Simulation summary

crystal, space group, method, frequency of the lowest Γ-point optical mode (negative values denote imaginary frequencies) [cm^-1]
CaSiSeO6, P312, HSE, 190.4